1. rhombohedral Hf₄Zr₃C₇ (No. 160): PBEsol average DOS within approximately ±0.4 eV of the Fermi level 0.155 states/eV per atom
2. monoclinic In₅GaP₅As (No. 8): DD-r2SCANH calculated largest eigenvalue gap in the neighborhood of the Fermi level 1.447 eV, calculated energy separation between the highest filled and lowest empty states 1.447 eV
3. trigonal FrCu₃S₂ (No. 164), neutral lithium interstitial defect, supercell of 36 atoms: PBEsol (remark: doubtful: the moment doesn't fit the electron count, so bands are partly filled on this k-mesh) net μ_spin per cell 0.634 μB, largest local magnetic moment (spin contribution) 0.010 μB
4. TaC (P63/mmc), neutral C vacancy, 36-atom cell: r²SCAN avg. 1NN radial relaxation around the defect (+ outward, − inward) 0.068 angstrom, displacement d_max of the most displaced host atom 0.072 angstrom
5. monoclinic NaGeSbO₅ (No. 15): PBE0 calculated largest eigenvalue gap in the neighborhood of the Fermi level 4.899 eV, calculated energy separation between the highest filled and lowest empty states 4.899 eV
6. tetragonal MoOBr₄ (No. 79), nitrogen dopant on an oxygen site, 1 out of 5: rVV10 ΔE_sub 3.56 eV
7. tetragonal BaMg₂AuZn (100) (No. 107), film 9.0 angstroms in thickness: HSE06 average DOS within approximately ±0.2 eV of the Fermi level 0.516 states/eV per atom
8. C40 niobium digermanide (0001), film 11.3 angstroms in thickness: PBEsol surface formation energy 2.03 J m-2